## a-Hf0.4Sc0.34Zr0.26O1.135N0.463
r2SCAN+rVV10 results
remark: a learned potential made the glass
density: 6.844 g/cm³
Young's modulus: 151.483 GPa
mean coordination of the cations: 5.974
mean bond length: 2.135 Å
formation energy: -3.124 eV/atom

## amorphous Si$_{30.4}$Na$_{5.8}$O$_{63.8}$
r2SCAN+rVV10 results
remark: a learned potential made the glass
density: 2.26 g/cm³

## amorphous As17Ge16Se67
r2SCAN+rVV10 results
remark: a learned potential made the glass
density: 4.254 g/cm³
Young's modulus: 13.925 GPa
mean coordination: 2.497
mean bond length: 2.398 Å
formation energy: -0.116 eV/atom

## amorphous cobalt-molybdenum-phosphorus (71 at.% Co, 8 at.% Mo and 21 at.% P)
DFT-r2SCAN results
remark: a learned potential made the glass
density: 8.286 g/cm³
mean coordination: 12.04
mean bond length: 2.506 Å
formation energy: -0.102 eV/atom